Calculated properties

compound, symmetry, system, functional, result
Cd2HgS2Te, P3m1, -, PBE0, computed min. direct gap 0.887 eV
delafossite PdCoO2, R-3m, +0.75% uniaxial strain along [1-100], r²SCAN, average strain perpendicular to the loading direction -0.188 %